Calculations on MoPd2 (space group I4/mmm) with optB86b-vdW (remark: doubtful: it includes the strain energy of another functional's geometry) yield a formation energy from the elements of 0.04 eV/atom.

With PET-OMAD-S (machine-learned potential), we obtain for RbNaAuSb (space group #40) a formation energy from the elements of -0.39 eV/atom.